First-principles data

- single Pd dopant replacing a host atom 4.6 Å under the Nb(110) surface: rev-vdW-DF2 (remark: this method missed its lab check on pure metals) E_f(Pd_Nb) with respect to solid Pd and Nb -0.89 eV
- HfZrO4 (space group P21, #4), Sc substitutional on Hf, alloy with ordered site occupancies: r2SCAN with HSE06 band edges + a polaron self-interaction correction (remark: a charge may not be stable; this method missed its lab check on levels) zero-phonon line for electron capture in charge state 0 4.80 eV, Franck–Condon shift for electron capture at charge 0 1.12 eV, mean phonon energy ħω for electron capture at q = 0 53 meV, lower bound on the Huang–Rhys factor S for electron capture in charge state 0 20.9, classical NMP barrier (e⁻ capture, initial charge state 0) 3.02 eV, luminescence band width at 300 K for capture of an electron by the defect with charge 0 0.65 eV